DFT results

Crystal	Symmetry	Case	Functional	Remark	Threshold defect concentration (lowering the lattice thermal conductivity at 300 K by 10%) [cm⁻³]	Threshold defect concentration (lowering the lattice thermal conductivity at 300 K by 50%) [cm⁻³]
4H-SiC	P63mc	Zr on C's site, 4H polytype, quasi-cubic (k) C site, charge +1, 1 unpaired electron, Zr relaxed off the site, no free-carrier scattering, averaged over directions	PBEsol (partly with r2SCAN force constants) + T-matrix and Boltzmann transport	the same calculation in r2SCAN missed its lab check on dopants that give free carriers; the defect's scattering is probably a little low; leaves out scattering by the defect's spin or reorientation; from a small supercell, whose images affect the defect strongly	1.1e+18	2.2e+19
alpha-alumina	R-3c	Rh_{Al} center, neutral defect, directionally averaged	PBEsol (partly with r2SCAN force constants) + T-matrix and Boltzmann transport	the same calculation in r2SCAN missed its lab check	4e+19	6.6e+20
alpha-gallium nitride	-	As_{Ga} center, neutral defect, directionally averaged	r2SCAN + T-matrix and Boltzmann transport	this method missed its lab check	6e+18	8.9e+19